* Hg3Mg5S7Se (P3m1): DFT-HSE06 theoretical direct gap E_g,dir 1.641 eV, hole eff. mass (directional harmonic avg.) 0.459 mₑ